First-principles data

Ti3RuCd2 (P4/mmm) / r2SCAN (remark: doubtful: the cells may be in different spin or electronic states, so their differences needn't come from the stated change) / N(E) within ~0.2 eV of EF: 0.664 states/eV per atom
LiRbTeI6 (P312) / PET-MAD-S 1.6 (machine-learned potential) / ΔEf: -0.93 eV/atom